Formula	Symmetry	Case	Theory	Remark	Result
Zr₂TaNb₂Fe	C2/m, no. 12	-	LDA	-	density of states within about 0.4 eV of the Fermi level 0.927 states/eV per atom
Ca2YZn3	-	(110) film, about 8 Å thick, with Ba for the outermost Ca	HSE06	doubtful	density of states within about 0.2 eV of the Fermi level 0.586 states/eV per atom